Simulation summary

- CrTi3ZrN5 (space group I4mm), -2.4% (001) biaxial strain: r2SCAN+rVV10 net moment 0.2 μB/atom
- CoGe (space group Pm-3m): DFT (PBE) net moment 0.4 μB/atom